[r2SCAN+rVV10] a shorted capacitor of polar (Pca21) Hf0.5Zr0.5O2 (001) between W(110) electrodes, 8 cation planes thick, ordered alloy, bcc W strained to fit the film, single domain, polarization counted from cubic fluorite, with Si in place of all the outermost cations at its top interface, at the bottom electrode (remark: this method missed its lab check; an interface reacted; includes any change in the interface's bonding): change in electron Schottky barrier height on polarization reversal (P away from minus toward the electrode) = -0.57 eV, effective interfacial screening length = -0.046 angstrom